DFT results

Formula  Space group  System  Method  Electron affinity [eV]
layered LiRhO2  R-3m  (10-17) surface, ending in half a plane of Li over O, from the bulk band edges  hybrid DFT (HSE06)  1.67
ordered Cd$_{0.5}$Zn$_{0.5}$Se$_{0.5}$S$_{0.5}$ (10-10)  P3m1  ZnS-terminated, with CdSe beneath, from the bulk band edges  hybrid DFT (HSE06)  4.36
NaGaCr$_{2}$O$_{8}$ (11-2)  C2/m  O-terminated, with O beneath, from the bulk band edges  hybrid DFT (HSE06)  5.35
antifluorite dilithium selenide (110)  Fm-3m  terminated by a half-occupied layer of Li$_{2}$Se, with Li$_{2}$Se beneath, from the bulk band edges  DFT (r2SCAN)  1.90